compound & space group & method & m_e* (∥ ab) [m0] & m_e* along c [m0] \\
\hline
Y2(SeO4)3 (yttrium selenate) & No. 167 & DFT (r2SCAN) & 0.71 & 0.78 \\